Simulation summary

ordered AlSb0.75As0.25 [P-43m], Mg(Al), an ordered alloy | DD-RSH-CAM | shortest Mg–As separation, defect charge 0: 2.56 Å | off-center displacement of Mg (charge state 0): 0.14 Å
ordered AlSb0.125As0.875 [F-43m], Mg(i), an ordered alloy | DD-RSH-CAM (remark: the guest may have taken a host atom's site) | shortest Mg–As separation, defect charge 0: 2.47 Å